First-principles data

formula & system & theory & remark & XPS binding-energy shift of Si 2p from the same atom's defect-free value [eV] \\
\hline
SiO2 on the polar faces of 4H-SiC & Si atom (bonded to 4 C at 1.86 to 1.89 Å; 2.5 Å from the defect's centre; 1.4 Å into the 4H-SiC from the interface at the C face (000-1) of 4H-SiC) at a C dangling bond (backed by three Si) with added NH2 (charge 0; 0.6 Å into the amorphous SiO2 from the interface at the C face (000-1) of 4H-SiC) in a stack & HSE06 ΔSCF & atoms' shifts narrowly missed their lab check; one small model of the interface; the frozen core made Si's shifts 12% too large in test molecules & -0.08 \\
Si3N4 on Si(001) & Si atom (bonded to 4 Si at 2.32 to 2.37 Å; 3.2 Å from the defect's centre; 7.9 Å into the Si from the other interface) at interstitial H (charge +1; 8.3 Å into the Si from the interface) in a stack & HSE06 ΔSCF & atoms' shifts narrowly missed their lab check; one small model of the interface; the frozen core made Si's shifts 12% too large in test molecules & 0.44 \\